DFT results

## low-density amorphous structure of InGaZnO4 at 5.24 grams per cubic centimetre, Ga atom (bonded to 4 O; 3.76 Å from the defect) at interstitial H (charge -1; as H on metal; nearest metals In at 1.8 Å, In at 1.9 Å, Zn at 2.8 Å, Zn at 3.0 Å and Zn at 3.3 Å)
LAK on r2SCAN geometries results
remark: such values missed their lab check; a learned potential made the glass; usually not the lowest form at this charge; includes a lasting rearrangement of the glass
C_Q (e²qQ/h) of ⁷¹Ga: 17.1 MHz